Simulation summary

compound	symmetry	method	remark	formation energy from the elements [eV atom⁻¹]
Tl5P3S3	Pmm2	rSCAN	doubtful: it includes the strain energy of another functional's geometry	0.02
BaSr3O3	R3m	r2SCAN	-	-2.31
Pd9Ag2Au	P-3m1	PBEsol	-	-0.03
MgZn3S2Se2	R3m	r2SCAN	-	-0.83
TaZnAl2	P4/mmm	HSE06	doubtful: it includes the strain energy of another functional's geometry	-0.20
Ti3MoAl2C2	P3m1	OFR2	-	-0.70
TaNiAl	P-6m2	LDA	-	-0.31
Sn3Ge3Se3STe2	Cm	PBEsol	-	-0.28
LuAlB2O6	R-3	PBEsol	-	-2.96
Ta4Nb2V	Cmmm	HSE06	-	0.04
HfGe	P63/mmc	RPA@r²SCAN	-	-0.58
NaSr2CsCl6	R3	LDA	doubtful: it includes the strain energy of another functional's geometry	-2.40
Cd2Sn2P3Sb	C2	r2SCAN	-	-0.13
Sc3CuAl3Si2	P-62m	PBEsol	-	-0.67
Ru2CuNi	P4mm	PBEsol	-	0.14
IrSn2	Fm-3m	MS0	-	-0.36
ordered W0.625Mo0.375	P-4m2	WC	-	0.10
Ag2Sc2S3Se	C2	PBEsol	-	-1.07
TiSnO4	I4_1md	PBEsol	-	-2.38
Mg2CdZnO4	I-42m	HSE06	-	-1.97
Ti3Mo2Ni	P4/mmm	PBEsol	-	-0.21
Mn3Cu	Pm-3m	rMS-RPBEl	doubtful: the run may have ended in a false, metastable or unconverged electronic or spin state	0.32
Pb2CaBiBr2Cl	P4/mmm	PBEsol	-	-0.95
CsKNa2C4	Pmm2	PBEsol	-	0.30